Computed values

[r²SCAN] tetragonal VNiSi in P4/nmm, #129: density = 6.17 g/cm³, energy above competing phases = 51 meV/atom, cohesive energy = 5.22 eV/atom, states at Fermi level = 0.08 per eV per atom
[r²SCAN] ScV7O19 in R-3: density = 2.01 g/cm³, energy above competing phases = 51 meV/atom, cohesive energy = 5.93 eV/atom
[r²SCAN] CsCl-type NiAl, (221) slab, NSP calculation: surface energy = 2.11 J/m²
[r2SCAN+rVV10] cubic CaPdTe in F-43m, #216: formation energy = -1.19 eV per atom